Computed values

regular In-O bond near the boundary between an amorphous SiO2 layer and its amorphous InGaZnO4 underlayer (model 2), 0.2 Å into the amorphous SiO2 from interface 2, total charge 0, reaction: In-O + H2 → In-H + H-O
functional: r2SCAN
remark: one path at one site in one model; may include a change elsewhere in the stack; not checked against measurements
energy of the initial state relative to the neutral site alone and H2 in the gas: -0.02 eV
energy of the transition state relative to the neutral site alone and H2 in the gas: 1.30 eV
energy of the final state relative to the neutral site alone and H2 in the gas: 1.13 eV